According to r2SCAN, Cu2 Np1 O4 in C2/m has a magnetic moment of 0.14 μB per atom.